DFT results

tetragonal CdAg₂SiSe₄ (I4̄2m) was studied in hybrid DFT (HSE06), where its heat of formation equals -0.47 eV per atom.
Within mBEEF, trigonal SrCa₂O₃ (P3̄m1) is found to have a heat of formation of -3.11 eV per atom.
ScRh2PtB (P4/mmm) was studied in DFT (r2SCAN), where its heat of formation equals -0.86 eV per atom.
Within DFT (PBEsol), monoclinic ordered PbS₀.₂Se₀.₈ (C2/m) is found to have a heat of formation of -0.54 eV per atom.
rhombohedral Sc₂Bi₂STe₅ (R3m) was studied in r2SCAN+SOC (remark: doubtful: it includes the strain energy of another functional's geometry), where its heat of formation equals -0.79 eV per atom.
Within DFT (r2SCAN), monoclinic ZnMg₂PbSe₄ (Pm) is found to have a heat of formation of -1.00 eV per atom.
tetragonal Mo₂W₄VTa (P4̄m2) was studied in r2SCAN+D3(BJ), where its heat of formation equals -0.10 eV per atom.
rhombohedral Cd₃Mg₂SeTe₄ (R3m) was studied in DFT (PBEsol), where its heat of formation equals -0.59 eV per atom.